Crystal	Symmetry	System	Method	Result
wurtzite GaN	P63mc	Hf on Ga's site	r2SCAN meta-GGA	shortest Hf–N bond length, q = +1 2.03 Å; hafnium displacement from the lattice site in the +1 charge state 0.04 Å
Al7BN8	Cm, No. 8	B-site Hf, alloy with ordered site occupancies	r2SCAN meta-GGA	shortest Hf–N bond length, q = +1 2.03 Å; hafnium displacement from the lattice site in the +1 charge state 0.17 Å; shortest Hf–N bond length, q = 0 2.07 Å; hafnium displacement from the lattice site in the 0 charge state 0.32 Å